When Bi3GaS3Te3 (space group Pm) is calculated with r2SCANh, the calculated smallest direct gap is 1.322 eV and the median energy of the optical transitions is 3.603 eV.